{"compound": "Ta8Ir", "space_group": "I4/mmm", "method": "r²SCAN", "bulk modulus B_0 [GPa]": 222}
{"compound": "orthorhombic niobium oxyphosphate", "method": "r²SCAN", "b-axis hole effective mass [m_e]": 1.1, "hole effective mass along the c axis [m_e]": 5.8, "effective mass of holes in the a direction [m_e]": 16}
{"compound": "triclinic NpPb2CsCl8", "space_group": "P-1", "method": "r²SCAN+U", "E_f [eV atom⁻¹]": -1.83}
{"compound": "trigonal Ir2AlO6", "space_group": "P321", "method": "r²SCAN", "shear modulus [GPa]": 129, "elastic modulus (E) [GPa]": 332, "Poisson's ratio": 0.29, "crystallographic density D_x [g/cm³]": 9.49, "bulk modulus (K) [GPa]": 256, "universal elastic anisotropy index": 0.83}